Simulation summary

Calculations on Ba3SiS3O2 (No. 35) with r²SCAN (remark: doubtful: the cell and its end members may not have kept one structure) yield a mixing energy relative to Ba3SiO5 and Ba3SiS5 in the P-43m structure of -23.04 meV/atom.